DFT results

PBEsol on r2SCAN+rVV10 geometries run on unsupported 8-cation-layer HfO2 (-101) slab cleaved from the monoclinic P21/c phase, at -1.5% biaxial strain, bare (remark: not checked against measurements) finished: surface formation energy (mean of both faces, relative to the equally strained crystal) = 1.5 J m⁻², total energy referenced to the zero-strain bulk monoclinic phase (space group P21/c) = 408.0 meV per cation, energy of the equally strained parent crystal relative to the unstrained bulk monoclinic (P21/c) phase = 15.0 meV per cation, abs(E_vac(top face) − E_vac(bottom face)) = 0.00 eV